Crystal; Symmetry; Case; Method; Near-Fermi-level density of states (DOS, window half-width ≈ 0.2 eV) [states/eV per atom]
intermetallic Mg₃Sc₄Hf; P4/mmm, no. 123; (1 1 0) surface, 4.5 Å thick film; DFT-HSE06; 0.831